Computed values

Task: estimate the r2SCAN meta-GGA result for the C_Si defect near the polar-face SiO2/4H-SiC interface (1.3 Å from the C-face 4H-SiC (000-1) interface (interface 2) into the amorphous SiO2, bonded to 4 O) (remark: one site in one model; one charge is only metastable; the same calculation in HSE06 missed its lab check).
Answer: trap energy ET − EV for the +2/+1 transition, with EV of 4H-SiC -0.56 eV, trap energy ET − EV for the +2/0 transition, with EV of 4H-SiC -0.35 eV and trap energy ET − EV for the +1/0 transition, with EV of 4H-SiC -0.15 eV

Q: What does HSE06 + one-dimensional multiphonon theory give for the C_Si–Al_Si pair in low quartz (silica) (total spin moment of 2 μB in the +1 charge state and 1 μB in the 0 charge state) (remark: from an extrapolated curve; near or past the s-wave limit, so it only shows fast capture; such values missed their lab check badly, and real capture can be far faster)?
A: The direct MPE hole capture cross section at 300 K (initial charge 0) is 1.1e-14 cm², the direct MPE hole capture cross section at 150 K (initial charge 0) is 1.5e-14 cm², the direct MPE hole capture cross section at 450 K (initial charge 0) is 9.2e-15 cm², the Cp (300 K, direct multiphonon capture, defect charge q = 0 before capture) is 6.2e-08 cm³/s and the Ea of the hole-capture cross-section σp(T) around 300 K (initial charge state q = 0) is -0.01 eV.

Q: What does harmonic transition-state theory on r2SCAN+rVV10//rev-vdW-DF2 give for CH3CH2OH* → CH3CH2O* + H* on Ir(111) at an hfac precoverage of 1.9 nm⁻² (1.61 nm² cell, hfac: hexafluoroacetylacetonate) (remark: the same calculation in rev-vdW-DF2 missed its lab check on clean surfaces' barriers; any barrier to entering the layer is left out)?
A: The log10 of the reactive sticking coefficient at 300 °C, neglecting site blocking by the layer is -1.1.

Q: What does HSE06 hybrid DFT give for (Si2O)≡P in place of (Si2O)≡Si• near the HfSiO4/Si(001) interface (d = 0.6 Å into Si, interface 2: lower Si(001)/HfSiO4) (remark: one site in one model; shallow levels aren't counted)?
A: The single stable charge state over the full range of EF in the Si gap is 0.00 e.

Q: What does TASK on r2SCAN+rVV10 geometries give for V-substituted 2H-MoTe2 (P63/mmc, 12.5% of the Mo sublattice, 1.6×10²¹ dopants/cm³) (bulk layered host at its undoped r2SCAN+rVV10 lattice constants, regularly spaced neutral dopants, without spin-orbit effects) (remark: not checked against measurements; its carriers are neither clearly free nor bound)?
A: The energy of the K conduction valley above the CBM, undoped host is 0.027 eV, the doped-minus-undoped energy of the conduction valley at K relative to the conduction band edge is -0.003 eV and the depth of the valence valley at K below the valence band edge in the undoped host is 0.038 eV.

Q: What does r2SCAN+rVV10 give for the reaction SiH3CH3(g) → SiH2CH3* + H* (dissociative adsorption; SiH2CH3 goes to the C atom and H to the Si atom) at two bonded surface atoms (bare Si and bare C) on 4H-SiC(11-20) passivated with hydrogen except at the sites involved (simulation box cross-sectional area: 1.07 nm2) (remark: so low a frequency is only rough)?
A: The saddle-point imaginary-mode frequency (lower bound) is 131 1/cm.

Task: estimate the HSE06 (relaxed in HSE06) result for N-doped amorphous Ga-Zn-O (one N_O, Ga:Zn = 2:1) (on a host O site, original nearest neighbours Ga (1.83 Å), Ga (1.84 Å) and Zn (2.02 Å)) (remark: a learned potential made the glass; not checked against measurements, and a related check on crystals missed; one site in one model).
Answer: V_O filling energy per ½N2 (charge 0 vacant, -1 occupied, εF at the CBM, negative if energy is released) 0.02 eV

Task: estimate the rev-vdW-DF2 result for the band of the Ge-O stretch of O bonded to Ge and Mo (one mode per cell) at the reacting site after the step MoO2Cl* → MoO2* + Cl* (earlier: MoO2Cl2 dissociates at its bond to Cl) on clean p(2×2)-reconstructed Ge(100) surface with asymmetric dimers (computational cell 1.3 nm² in area) (remark: the product may have lower forms).
Answer: harmonic frequency 450 1/cm

Q: What does r2SCAN+rVV10 give for one N2 molecule in HfAl2O5 in the amorphous state (static structure, most stable location in one simulation box, center-to-nearest-atom distance in undisturbed glass: 2.13 Å, shortest contact: N···Al 2.20 Å) (remark: a learned potential made the glass; bonds of the glass change; for the intact gas, which may also react with the glass)?
A: The atoms-in-molecules (AIM) net molecular charge is -0.18 e, the bond distance within the molecule is 1.107 Å, the maximum atomic displacement of the glass is 0.51 Å and the host strain energy is 0.65 eV.

Q: What does ωB97X-D3(BJ) give for gaseous HfBrI3?
A: The molecular dipole moment is 0.33 D.

Task: estimate the RPBE ΔSCF on r2SCAN+rVV10 geometries result for a surface Ta atom (bonded to 5 N, and to Si of the adsorbate; 0.5 Å below the adsorbate-free surface's top heavy atom) beside intact adsorbed SiHCl3 on bare cubic TaN(100), distorted (coverage 0.65 per nm²) (remark: its lab check passed, but had no case like this; the thin slab distorts; the surface is metastable, as it has a lower form; partly dissociated, with a bond stretched by over 18%; the slab is probably too thin, so it may be 0.4 eV off; its calibration, in a metal, may not carry over; at best metastable, as a reacted form is lower).
Answer: Ta 4f7/2 core-level binding energy relative to EF (calibrated against one experimental peak) 23.58 eV

Q: What does LAK on r2SCAN geometries give for an O atom (bonded to 4 In and 1 Zn at 2.14 to 2.57 Å) in amorphous In-Ga-Zn oxide (In:Ga:Zn = 5:1:3) (defect-free, quenched sample 6) (remark: such values missed their lab check; a learned potential made the glass)?
A: The ¹⁷O NMR quadrupolar coupling parameter C_Q is -2.12 MHz.

Q: What does optB88-vdW//rev-vdW-DF2 give for Cu(iPr-amd) adsorbed on Al-terminated θ-CuAl2(001) precovered with 2.7 CH3CH(CH2)CH3 per nm² (1.83 nm² cell, iPr-amd: N,N'-diisopropylacetamidinate) (remark: the same calculation in rev-vdW-DF2 missed its lab check on clean surfaces; the surface itself rearranges; the layer rearranges into a lower form than its reference; the search may have missed a lower arrangement of the layer)?
A: The E_ads (negative if bound) is -4.77 eV and the adsorption energy penalty vs. the clean surface (positive = weaker binding) is -0.34 eV.

Q: What does r2SCAN+rVV10 give for the reaction La-O + H2O → La-OH + H-O of one molecule with one La-O bond in La2O3 in the amorphous state (representative La–O bond of 2.34 Å, attacked La 7-coordinated by O, leaving O bonded to 4 La at 96°, 102° and 102° to the bond, product state) (remark: a learned potential made the glass; other bonds change too; the attacked bond doesn't fully break; the search may have missed a lower form)?
A: The net Bader charge of the lanthanum atom under attack is 2.08 e, the Bader charge of the leaving oxygen is -1.39 e, the partial charge (Bader) on the molecule's O is -1.36 e and the Bader charge on the transferred H atom is 0.61 e.

Task: estimate the HSE06 hybrid DFT result for an N vacancy with added O near the interface of SiO2 on GaN(1-100) (0.5 Å into the GaN from interface 1) (remark: one site in one model).
Answer: integrated spin density in charge state 0 1 Bohr magnetons, shortest bond distance from the O atom, to a neighbouring Si, charge state 0 1.696 Å, q_IAO(O), charge state 0 -0.78 e and largest Hirshfeld-projected spin on any one atom, an Ga atom, charge state 0 0.37 Bohr magnetons

Task: estimate the LAK on r2SCAN geometries result for a Ga atom (with a share of the trapped electrons; neighbours O at 1.87, 1.87 and 1.93 Å; nearest metal In at 2.65 Å; 3.41 Å from the defect) at interstitial H (charge -1; as a hydroxyl; nearest metals Ga at 2.4 Å, In at 2.5 Å, In at 2.6 Å, Ga at 2.9 Å and In at 3.1 Å) in amorphous In-Ga-Zn oxide (In:Ga:Zn = 3:1:1) (remark: such values missed their lab check; a learned potential made the glass; it may ionize in a larger cell; metals trap two of the electrons, and in HSE06 such forms are almost never as stable as charge +1; includes a lasting rearrangement of the glass; the sign means little, as η is near 1).
Answer: nuclear quadrupole coupling constant C_Q of ⁷¹Ga 14.7 MHz and quadrupolar asymmetry 0.90

Q: What does DFT (PBEsol) give for tetragonal P42/nmc HfO2 with Ag substituting 6.25% of the cation sites and charge-compensating vacancies on 4.69% of the O sites (σ = 0, single SQS configuration, Hf30Ag2O61) (remark: not checked against measurements; the tetragonal cell is distorted, and is tetragonal only on average)?
A: The mean electronic dielectric constant is 5.11.

Task: estimate the r2SCAN meta-GGA result for an O atom (bonded to 3 In and 1 Zn; 2.69 Å from the defect) at an O vacancy (charge 0; the missing O was bonded to 2 In and 2 Zn; nearest metals In at 1.7 Å, In at 2.0 Å, Zn at 2.1 Å, Zn at 2.5 Å and In at 3.6 Å) in a-In-Zn-O (cation ratio In:Zn = 1:1) (remark: such values missed their lab check; a learned potential made the glass).
Answer: ¹⁷O NMR quadrupolar coupling parameter C_Q -1.69 MHz and quadrupolar asymmetry 0.84

Task: estimate the HSE06 hybrid DFT result for O vacancy near the amorphous La2O3/amorphous SiO2 interface (0.3 Å from interface 1 in a-SiO2, coordinated by 2 La and 1 Si) (remark: one site in one model).
Answer: integrated spin density in charge state 0 0.00 Bohr magnetons and shortest Si-La internuclear distance across the vacancy with the defect in charge state 0 3.26 Å

Task: estimate the r2SCAN + T-matrix and Boltzmann transport result for H_N in beta-silicon nitride in P6_3/m (Wyckoff 2c N site on the threefold axis, charge state -2, H displaced off the site like an interstitial next to a vacancy, without free-carrier scattering, defect density 1×10^20 cm^-3) (remark: this method missed its lab check on dopants that give free carriers; the defect's scattering is probably a little low; this method makes the pure crystal's conductivity far too high).
Answer: average rate of phonon scattering by defects at 2 THz 1.2 ns⁻¹, average rate of phonon scattering by defects at 3 THz 7.7 ns⁻¹, average rate of phonon scattering by defects at 4 THz 20 ns⁻¹, average rate of phonon scattering by defects at 6 THz 120 ns⁻¹, average rate of phonon scattering by defects at 8 THz 140 ns⁻¹ and average rate of phonon scattering by defects at 12 THz 150 ns⁻¹

Task: estimate the ωB97M-V/SMD//B3LYP-D4 result for the aqueous cleavage of the Si-C bond of Si(OH)2-CH2 in the ring Si(OH)2CH2(SiH2CH2) (a cluster model of SiC or SiCO) by F⁻ (3 added explicit waters, c(etchant) = 1 mol/L, along the associative path) (remark: this method missed its lab check).
Answer: Gibbs free energy barrier at 25 °C (largest rise from the reactants or any preceding minimum) 67.9 kJ/mol, log10 k (Eyring, per bond, k in s⁻¹, 25 °C, 1 M etchant) 0.9 and decimal logarithm of the second-order Eyring rate coefficient per bond in dm³ mol⁻¹ s⁻¹ at 25 °C and infinite dilution 0.9

Task: estimate the r2SCAN on r2SCAN+rVV10 geometries result for an O atom (bonded to C and Hf; O-C 1.42 Å, O-Hf 1.94 Å) of intact adsorbed Hf(OtBu)4 on am-Al2O3 with a surface OH concentration of 7.2 per nm² (at a coverage of 0.45/nm²) (remark: one small patch, and a learned potential made the glass; the surface is metastable, as it has a lower form; partly dissociated, with a bond stretched by over 18%; a bond of the surface opens).
Answer: initial-state Bader charge of O (no core hole) -1.22 e, Bader charge of O with the core hole (hole charge included) -0.72 e and increase in the adsorbate's Bader electron population with the core hole (an overestimate of the charge transfer) 0.10

Task: estimate the r2SCAN meta-GGA result for one extra Re atom in trinickel silicide in Pm-3m (in a Ni site, the original Ni pushed off it).
Answer: Re Bader charge 0.06 e, Re site moment, m(Re) 0.55 Bohr magnetons, defect relaxation volume 24.4 Å³, minimum Re-Ni distance 2.52 Å and minimum Re-Si distance 2.57 Å

Q: What does r2SCAN+rVV10 give for a PtSe2-supported PtSSe layer (Se-Pt-S upward) in AbC CaB registry (stacking listed bottom to top, anions in uppercase, layers strained to a common in-plane lattice constant) (remark: not checked against measurements)?
A: The relative stacking energy (AbC AbC taken as zero) is 88.28 meV per unit cell, the vertical distance between the nearest atomic planes of adjacent layers is 3.821 Å and the change in electrostatic potential from the bottom vacuum to the top vacuum is -718.5 mV.